{"compound": "Nb2ZrHfN4", "space_group": "P-6m2, No. 187", "method": "BEEF-vdW", "density of states within about 0.4 eV of the Fermi energy [states/eV per atom]": 0.382}
{"compound": "PbSnLa4Ge4", "space_group": "P4/m, No. 83", "method": "revTPSS", "density of states within about 0.4 eV of the Fermi energy [states/eV per atom]": 0.456}
{"compound": "Ta3Ge2", "space_group": "P4/mbm, No. 127", "system": "neutral germanium vacancy, 30-atom cell", "method": "r2SCAN+D3(BJ)-ATM", "density of states within about 0.4 eV of the Fermi energy [states/eV per atom]": 0.422}
{"compound": "Mn4YSi2", "space_group": "Cmmm, No. 65", "method": "DFT-LDA", "density of states within about 0.4 eV of the Fermi energy [states/eV per atom]": 0.673}
{"compound": "TaZr3Se7Te", "space_group": "Cm, No. 8", "method": "HSE06+D3(BJ)", "density of states within about 0.4 eV of the Fermi energy [states/eV per atom]": 0.255}
{"compound": "Mg2La3In", "space_group": "C2/m", "system": "Sn substituting for In, 1 in 4", "method": "r2SCAN+SOC", "density of states within about 0.4 eV of the Fermi energy [states/eV per atom]": 0.880}
{"compound": "TiMnS4", "space_group": "C2/m", "method": "vdW-DF-cx", "density of states within about 0.4 eV of the Fermi energy [states/eV per atom]": 0.330, "spin polarization near E_F [%]": -17.91, "maximum local spin moment [μ_B]": 2.675}
{"compound": "Pt2La2SbP", "space_group": "P3m1, No. 156", "system": "neutral antimony on the phosphorus site, 24-atom cell", "method": "vdW-DF3-opt1", "density of states within about 0.4 eV of the Fermi energy [states/eV per atom]": 0.397}
{"compound": "TaTiCN", "space_group": "R3m, No. 160", "method": "rSCAN", "density of states within about 0.4 eV of the Fermi energy [states/eV per atom]": 0.322}
{"compound": "BiSn5Mg6", "space_group": "C2/m, No. 12", "system": "antimony incorporated on the tin sublattice (site 3 of 3), 1 in 10", "method": "HSE", "density of states within about 0.4 eV of the Fermi energy [states/eV per atom]": 0.379}
{"compound": "AgRuSc4", "space_group": "P4/mmm, No. 123", "system": "platinum incorporated on the ruthenium sublattice, 1 in 4", "method": "OFR2", "density of states within about 0.4 eV of the Fermi energy [states/eV per atom]": 1.230}
{"compound": "Chevrel-phase Mo6KS8", "method": "SOGGA", "density of states within about 0.4 eV of the Fermi energy [states/eV per atom]": 0.542}
{"compound": "RuMoNbC", "space_group": "P-6m2, No. 187", "system": "tantalum incorporated on the niobium sublattice, 1 in 8", "method": "DFT-LDA", "density of states within about 0.4 eV of the Fermi energy [states/eV per atom]": 0.626}
{"compound": "Al3Zn9Mo2", "space_group": "P-3m1, No. 164", "system": "neutral aluminum on the molybdenum site, 42-atom cell", "method": "SOGGA", "density of states within about 0.4 eV of the Fermi energy [states/eV per atom]": 0.261}
{"compound": "BiPd6La", "space_group": "P4/mmm, No. 123", "system": "neutral palladium self-interstitial, 32-atom cell", "method": "optB88-vdW", "density of states within about 0.4 eV of the Fermi energy [states/eV per atom]": 0.407}
{"compound": "ZrNi2Ge2", "space_group": "P4/nmm, No. 129", "system": "gallium incorporated on the germanium sublattice (5-fold site), 1 in 16", "method": "rMS-RPBEl", "density of states within about 0.4 eV of the Fermi energy [states/eV per atom]": 0.530}
{"compound": "TiTl2LiCl6", "space_group": "R-3, No. 148", "system": "indium incorporated on the thallium sublattice, 1 in 8", "method": "r²SCAN", "remark": "doubtful: the run may have ended in a false, metastable or unconverged electronic or spin state", "density of states within about 0.4 eV of the Fermi energy [states/eV per atom]": 0.159, "spin polarization near E_F [%]": 99.82, "maximum local spin moment [μ_B]": 0.880}
{"compound": "AlGaIr4Fe2", "space_group": "P4/mmm, No. 123", "system": "neutral iridium on the aluminum site, 32-atom cell", "method": "r²SCAN", "density of states within about 0.4 eV of the Fermi energy [states/eV per atom]": 0.406, "spin polarization near E_F [%]": -33.53, "total spin magnetic moment of the cell [μ_B]": 35.72, "maximum local spin moment [μ_B]": 3.456}
{"compound": "Zn9Hf2Sc", "space_group": "C2/m, No. 12", "system": "cadmium incorporated on the zinc sublattice (site 2 of 3), 1 in 27", "method": "N12", "density of states within about 0.4 eV of the Fermi energy [states/eV per atom]": 0.647}
{"compound": "CdSnS2", "space_group": "P4/mmm", "system": "neutral Cd interstitial, 32-atom cell", "method": "r²SCAN", "density of states within about 0.4 eV of the Fermi energy [states/eV per atom]": 0.190}
{"compound": "La8Sb5Te", "space_group": "I-4", "system": "neutral La vacancy (site 1 of 2), 28-atom cell", "method": "HSE", "density of states within about 0.4 eV of the Fermi energy [states/eV per atom]": 0.755}
{"compound": "Bi2In5Te", "space_group": "Fmm2, No. 42", "method": "DFT-LDA", "density of states within about 0.4 eV of the Fermi energy [states/eV per atom]": 0.443}
{"compound": "Sn2Sc6O", "space_group": "P-3m1, No. 164", "system": "neutral tin on the scandium site, 27-atom cell", "method": "AM05", "density of states within about 0.4 eV of the Fermi energy [states/eV per atom]": 1.021}
{"compound": "Fe3TiC", "space_group": "Pm-3m, No. 221", "system": "niobium incorporated on the titanium sublattice, 1 in 8", "method": "GGA-PBEsol", "density of states within about 0.4 eV of the Fermi energy [states/eV per atom]": 0.637}
{"compound": "CdAg2Ca5", "space_group": "Fmmm, No. 69", "system": "magnesium incorporated on the silver sublattice, 1 in 8", "method": "r²SCAN", "density of states within about 0.4 eV of the Fermi energy [states/eV per atom]": 0.689}
{"compound": "W2Nb2S5Te3", "space_group": "P3m1, No. 156", "method": "HISS", "density of states within about 0.4 eV of the Fermi energy [states/eV per atom]": 0.360}
{"compound": "MoW2NbS8", "space_group": "P1, No. 1", "system": "chromium incorporated on the tungsten sublattice (site 1 of 2), 1 in 6", "method": "HSE06+D3(BJ)", "density of states within about 0.4 eV of the Fermi energy [states/eV per atom]": 0.212}
{"compound": "Sn2MoNbS8", "space_group": "Pmm2, No. 25", "method": "rVV10", "density of states within about 0.4 eV of the Fermi energy [states/eV per atom]": 0.510}
{"compound": "W3TaS2Se6", "space_group": "Pmm2, No. 25", "system": "neutral tungsten on the sulfur site, 24-atom cell", "method": "vdW-DF2", "density of states within about 0.4 eV of the Fermi energy [states/eV per atom]": 0.127}
{"compound": "Zr3HfC4", "space_group": "R-3m, No. 166", "system": "phosphorus incorporated on the carbon sublattice (next to 6 Zr), 1 in 16", "method": "r2SCAN+SOC", "density of states within about 0.4 eV of the Fermi energy [states/eV per atom]": 0.146}
{"compound": "Ti4SbN2S", "space_group": "P-6m2, No. 187", "method": "r2SCAN+SOC", "density of states within about 0.4 eV of the Fermi energy [states/eV per atom]": 0.467}
{"compound": "Hf3InN2", "space_group": "P63/mmc", "method": "r2SCAN+SOC", "density of states within about 0.4 eV of the Fermi energy [states/eV per atom]": 0.411}